Calculated properties

[r2SCAN+U] AmVSiO5 [No. 2]: electron effective mass at 18° from the c axis = 5.5 m_0, electron mass 17° off the a-axis = 18 m_0
[r2SCAN+rVV10] RbBeBr3 [C2/m]: effective electron mass at 19° to the a* axis = 0.34 m_0, electron effective mass perpendicular to that direction = 0.35 m_0
[r²SCAN] anhydrous magnesium perchlorate [No. 14]: electron effective mass along b = 0.60 m_0, effective electron mass at 11° to the a* axis = 0.65 m_0, electron effective mass at 11° from the c axis = 0.89 m_0
[r2SCAN+rVV10] CsInCl4 [No. 88]: m_e* in the ab plane = 0.67 m_0, effective mass of electrons along the crystallographic c axis = 0.71 m_0
[r2SCAN+rVV10] C12H14BrNO2 [No. 4]: electron mass 9° off the a-axis = 12 m_0
[r2SCAN+U] La4V5Si4O22 [No. 2]: m_e* at 31° from b = 0.94 m_0, effective electron mass at 31° to the a* axis = 1.6 m_0
[r2SCAN+U+rVV10] Rb3TiCl4F2 [I4/mmm]: m_e* in the ab plane = 19 m_0, effective mass of electrons along the crystallographic c axis = 13 m_0
[r2SCAN+rVV10] KHI [R3m]: m_e* in the ab plane = 0.45 m_0, effective mass of electrons along the crystallographic c axis = 1.6 m_0